Calculated properties

triclinic In8Cr(PF6)7F6 (10-1) (space group P1, triclinic) by r2SCAN meta-GGA (remark: perhaps lowered by a distortion) -> surface energy 0.10 J/m²
tetragonal HfZrN2 (001) (space group P4/mmm, tetragonal) by r2SCAN meta-GGA -> surface energy 1.63 J/m²
hexagonal Ni5Si3 (11-22) (space group P6_3/mcm, hexagonal), nonmagnetic calculation by r2SCAN meta-GGA -> surface energy 1.64 J/m²
rhombohedral PrMg2Ni8Pd (10-17) (space group R-3m, rhombohedral) by r2SCAN meta-GGA -> surface energy 1.78 J/m²
HfAg (space group Cmcm), (111) surface by r2SCAN meta-GGA -> surface energy 1.40 J/m²
orthorhombic FeSiB (130) (space group Cmcm, orthorhombic) by r2SCAN meta-GGA -> surface energy 0.78 J/m²
monoclinic Ni3ZnB2 (001) (space group C2/m, monoclinic), nonmagnetic calculation by r2SCAN meta-GGA -> surface energy 1.89 J/m²
monoclinic LaGeSe3 (110) (space group P2_1/c, monoclinic) by r2SCAN+rVV10 -> surface energy 0.54 J/m²
tetragonal Zr3TiCu2 (103) (space group P4mm, tetragonal) by r2SCAN meta-GGA -> surface energy 1.81 J/m²
tetragonal Ca7PbTi8O24 (112) (space group I-4m2, tetragonal) by r2SCAN meta-GGA -> surface energy 1.39 J/m²
tetragonal TaIr5Al4 (001) (space group P4/mmm, tetragonal) by r2SCAN+rVV10 -> surface energy 3.05 J/m²
orthorhombic NdCoSi2 (130) (space group Cmcm, orthorhombic), nonmagnetic calculation by r2SCAN meta-GGA -> surface energy 1.53 J/m²